[PBE] zinc-blende aluminum arsenide: highest phonon at Γ with LO-TO splitting = 381 cm⁻¹, LO phonon at Γ = 381 cm⁻¹; vs experimental value: zone-centre LO phonon = 12.1 THz, or 404 cm⁻¹ (cubic)
[r2SCAN+D4] Ti2AlC MAX phase (remark: the same as without the splitting, since it is a metal in r²SCAN+D4): highest phonon at Γ with LO-TO splitting = 655 cm⁻¹
[r2SCAN+D4] wurtzite CdS in P63mc: highest phonon at Γ with LO-TO splitting = 300 cm⁻¹; vs experimental value: zone-centre LO phonon = 302 cm⁻¹ (hexagonal, 298 K)
[PBE+D3] HgCr2S4 in Fd-3m (remark: D3 may have made this false; the same as without the splitting, since it is a metal in PBE+D3): highest phonon at Γ with LO-TO splitting = 380 cm⁻¹
[HSE06] KTaO3 in Pm-3m: highest phonon at Γ with LO-TO splitting = 806 cm⁻¹
[revPBE+D3] rutile SnO2 in P42/mnm: highest phonon at Γ with LO-TO splitting = 732 cm⁻¹
[HSEsol] rock-salt europium(II) selenide: highest phonon at Γ with LO-TO splitting = 178 cm⁻¹, LO phonon at Γ = 178 cm⁻¹; vs experimental value: zone-centre LO phonon = 182 cm⁻¹ (face centered cubic)
[r2SCAN+D4] cubic zinc(II) selenide: highest phonon at Γ with LO-TO splitting = 252 cm⁻¹, LO phonon at Γ = 252 cm⁻¹; vs experimental value: zone-centre LO phonon = 252 cm⁻¹ (cubic, bulk)